Simulation summary

Task: estimate the r²SCAN+rVV10 result for CoCp(CO)2 adsorbed on bare W(110) (undissociated, 0.88 molecules/nm²) (remark: at best metastable, as a reacted form is lower in r2SCAN+rVV10).
Answer: E_def(surface) 0.52 eV, molecular deformation energy on adsorption 5.31 eV, interaction energy of adsorbate and substrate frozen in their adsorbed geometries -10.52 eV and non-local dispersion part of the adsorption energy -0.91 eV

Task: estimate the r²SCAN+rVV10 result for RuO₄ on the siloxane-terminated α-quartz SiO₂(0001) surface (undissociated, 0.70 molecules/nm²).
Answer: E_def(surface) 0.00 eV, molecular deformation energy on adsorption 0.00 eV, interaction energy of adsorbate and substrate frozen in their adsorbed geometries -0.35 eV, non-local dispersion part of the adsorption energy -0.21 eV, change in vibrational zero-point energy (ZPE) due to adsorption 0.01 eV and highest harmonic ν̃ of the adsorbate 986 1/cm

Q: What does r²SCAN+rVV10 give for iPrOH adsorbed on bare anatase TiO2(101) (undissociated, 0.86 molecules/nm²)?
A: The E_def(surface) is 0.23 eV, the molecular deformation energy on adsorption is 0.04 eV, the interaction energy of adsorbate and substrate frozen in their adsorbed geometries is -1.56 eV and the non-local dispersion part of the adsorption energy is -0.29 eV.

Task: estimate the r²SCAN+rVV10 result for GaEt3 adsorbed on bare α-Al2O3(0001) (undissociated, 0.73 molecules/nm²) (remark: at best metastable, as a reacted form is lower in r2SCAN+rVV10).
Answer: E_def(surface) 0.85 eV, molecular deformation energy on adsorption 1.70 eV, interaction energy of adsorbate and substrate frozen in their adsorbed geometries -4.77 eV and non-local dispersion part of the adsorption energy -0.68 eV